crystal	symmetry	case	method	net magnetic moment of the simulation cell (spin only) [μB]	largest atomic spin magnetic moment [μB]
kesterite Cu2ZnGeS4	-	Co atom occupying a Ge lattice site (Co_{Ge}), 1 out of 5	r2SCAN+rVV10	1.013	1.955
wolframite-type GaTaO4	-	Ag atom occupying a Ga lattice site (Ag_{Ga}), 1 out of 4	r2SCAN+D3(BJ)	2	0.825
MgLa2GeO6	R-3, no. 148	Gd atom occupying a La lattice site (Gd_{La}), 1 out of 6	HSE06	7	6.853
Cu3PSe4	I-42m, no. 121	Mo atom occupying a P lattice site (Mo_{P}), 1 out of 5	r2SCAN+D3(BJ)	1	0.856